First-principles data

DFT (r2SCAN) run on Sc-Ni-Zn compound ScNi4Zn8 [I4/mmm] finished: mean Bader charge (Sc) = 1.61 e, mean Bader charge (Ni) = -0.44 e, mean Bader charge (Zn) = 0.02 e
DFT (r2SCAN) run on Ti-Co-Zn-Al compound TiCoZnAl [F-43m] finished: mean Bader charge (Ti) = 1.26 e, mean Bader charge (Co) = -1.73 e, mean Bader charge (Zn) = -0.93 e, mean Bader charge (Al) = 1.39 e
DFT (r2SCAN) run on La2IrZn3 [Cm] finished: mean Bader charge (La) = 1.37 e, mean Bader charge (Ir) = -1.61 e, mean Bader charge (Zn) = -0.38 e
r²SCAN+rVV10 run on Ba2TeS4 [P21/m] finished: mean Bader charge (Ba) = 1.50 e, mean Bader charge (Te) = 1.08 e, mean Bader charge (S) = -1.02 e
DFT (r2SCAN) run on Au-Sn compound AuSn4 [I41/a] finished: mean Bader charge (Au) = -0.89 e, mean Bader charge (Sn) = 0.22 e
r²SCAN+U run on NaBaPuCl6 [P-31c] finished: mean Bader charge (Na) = 0.89 e, mean Bader charge (Ba) = 1.66 e, mean Bader charge (Pu) = 2.08 e, mean Bader charge (Cl) = -0.77 e
DFT (r2SCAN) run on rubidium cobalt hydride (Rb4CoH6) [Im-3m] finished: mean Bader charge (Rb) = 0.66 e, mean Bader charge (Co) = 0.46 e, mean Bader charge (H) = -0.52 e
DFT (r2SCAN) run on α-LiFeO2-type LiInO2 finished: mean Bader charge (Li) = 0.91 e, mean Bader charge (In) = 1.93 e, mean Bader charge (O) = -1.42 e
DFT (r2SCAN) run on Sc-Au-Zn-Sn compound Sc2Au4ZnSn [R-3m] finished: mean Bader charge (Sc) = 1.66 e, mean Bader charge (Au) = -1.02 e, mean Bader charge (Zn) = 0.51 e, mean Bader charge (Sn) = 0.24 e
DFT (r2SCAN) run on Fe-Pt compound Fe7Pt6 [R-3m] finished: mean Bader charge (Fe) = 0.48 e, mean Bader charge (Pt) = -0.56 e
DFT (r2SCAN) run on Ag-Au-Zn compound AgAu4Zn8 [Pmm2] finished: mean Bader charge (Ag) = -0.07 e, mean Bader charge (Au) = -0.70 e, mean Bader charge (Zn) = 0.36 e
DFT (r2SCAN) run on V-Rh-Pd compound V2Rh3Pd [Cmmm] finished: mean Bader charge (V) = 1.18 e, mean Bader charge (Rh) = -0.64 e, mean Bader charge (Pd) = -0.44 e
DFT (r2SCAN) run on Ca3Pd2Zn3 [Cmcm] finished: mean Bader charge (Ca) = 1.35 e, mean Bader charge (Pd) = -1.31 e, mean Bader charge (Zn) = -0.48 e
DFT (r2SCAN) run on Hf-Cu-Au compound Hf3Cu2Au [P4mm] finished: mean Bader charge (Hf) = 1.07 e, mean Bader charge (Cu) = -0.86 e, mean Bader charge (Au) = -1.22 e
DFT (r2SCAN) run on Gd4N2Se3 [C2/m] finished: mean Bader charge (Gd) = 1.87 e, mean Bader charge (N) = -1.74 e, mean Bader charge (Se) = -1.34 e
DFT (r2SCAN) run on PdZn2Al [P63/mmc] finished: mean Bader charge (Pd) = -1.99 e, mean Bader charge (Zn) = 0.17 e, mean Bader charge (Al) = 1.64 e
DFT (r2SCAN) run on CaTa2O6 [Fm-3m] finished: mean Bader charge (Ca) = 1.67 e, mean Bader charge (Ta) = 3.07 e, mean Bader charge (O) = -1.30 e
DFT (r2SCAN) run on perovskite CaHfS3 finished: mean Bader charge (Ca) = 1.55 e, mean Bader charge (Hf) = 2.27 e, mean Bader charge (S) = -1.27 e
DFT (r2SCAN) run on Ca-Y-In compound CaY2In3 [P4/mmm] finished: mean Bader charge (Ca) = 1.30 e, mean Bader charge (Y) = 1.43 e, mean Bader charge (In) = -1.38 e
DFT (r2SCAN) run on Hf-Ti-In compound Hf2TiIn [P4/mmm] finished: mean Bader charge (Hf) = 0.33 e, mean Bader charge (Ti) = 0.48 e, mean Bader charge (In) = -1.14 e
r²SCAN+U run on sodium silver plutonium bromide (NaAgPuBr5) [C2/c] finished: mean Bader charge (Na) = 0.89 e, mean Bader charge (Ag) = 0.52 e, mean Bader charge (Pu) = 1.95 e, mean Bader charge (Br) = -0.67 e
DFT (r2SCAN) run on Pd-Pt-Zn compound PdPtZn3 [Cmcm] finished: mean Bader charge (Pd) = -0.44 e, mean Bader charge (Pt) = -0.93 e, mean Bader charge (Zn) = 0.46 e
r²SCAN+rVV10 run on sodium indium chloride (Na2InCl5) [Cmcm] finished: mean Bader charge (Na) = 0.89 e, mean Bader charge (In) = 1.75 e, mean Bader charge (Cl) = -0.70 e
r²SCAN+rVV10 run on C6H16Cl4CoN2 [C2/c] finished: mean Bader charge (N) = -1.11 e, mean Bader charge (H) = 0.17 e, mean Bader charge (Co) = 1.16 e, mean Bader charge (C) = 0.17 e, mean Bader charge (Cl) = -0.69 e
DFT (r2SCAN) run on RbSmP4O12 [C2/c] finished: mean Bader charge (Rb) = 0.91 e, mean Bader charge (Sm) = 2.40 e, mean Bader charge (P) = 3.88 e, mean Bader charge (O) = -1.57 e
DFT (r2SCAN) run on strontium gallium germanide (SrGaGe) [P3m1] finished: mean Bader charge (Sr) = 1.35 e, mean Bader charge (Ga) = -0.36 e, mean Bader charge (Ge) = -0.99 e
DFT (r2SCAN) run on Y-Ru-Pd-Ga compound Y2RuPdGa4 [Amm2] finished: mean Bader charge (Y) = 1.68 e, mean Bader charge (Ru) = -1.20 e, mean Bader charge (Pd) = -1.16 e, mean Bader charge (Ga) = -0.25 e
DFT (r2SCAN) run on SrCu2SiP [I4mm] finished: mean Bader charge (Sr) = 1.37 e, mean Bader charge (Cu) = -0.04 e, mean Bader charge (Si) = -0.05 e, mean Bader charge (P) = -1.24 e
r²SCAN+rVV10 run on NaSc3Br8 [Cmc21] finished: mean Bader charge (Na) = 0.87 e, mean Bader charge (Sc) = 1.69 e, mean Bader charge (Br) = -0.74 e
DFT (r2SCAN) run on V-Mo-Pt compound VMoPt2 [P4/mmm] finished: mean Bader charge (V) = 1.15 e, mean Bader charge (Mo) = 0.71 e, mean Bader charge (Pt) = -0.93 e
DFT (r2SCAN) run on lithium magnesium iridium chloride (LiMgIrCl6) [P-31c] finished: mean Bader charge (Li) = 0.93 e, mean Bader charge (Mg) = 1.73 e, mean Bader charge (Ir) = 1.06 e, mean Bader charge (Cl) = -0.62 e
DFT (r2SCAN) run on Mg-Pt-Ga compound MgPt3Ga2 [P6/mmm] finished: mean Bader charge (Mg) = 1.60 e, mean Bader charge (Pt) = -1.03 e, mean Bader charge (Ga) = 0.75 e